Simulation summary

Task: estimate the PBEsol result for LaYO3 in P-3m1 (2:2 superlattice).
Answer: ε_s 24.4
In the lab, LaYO3 (Pnma) shows a static permittivity of 29 (film, La2O3 and Y2O3 combined 1:1).

Q: What does PET-OMAD-S (machine-learned potential) give for ordered Sn0.5Si0.25Ge0.25 in P2/c (2:2 superlattice)?
A: The incompressibility is 50 GPa.

Task: estimate the PBE result for Zn3Cd3S2Se2Te2 in Pm (1:1 superlattice).
Answer: theoretical density 5.141 g/cm^3, average nearest-neighbor distance 2.507 Å, unit-cell parameter a 6.049 Å, lattice parameter b 4.241 Å, c lattice constant 12.72 Å and β (conventional cell) 90.02 °

Q: What does PBEsol give for InGaPAs in P3m1?
A: The mean atomic volume is 24.0 A^3/atom.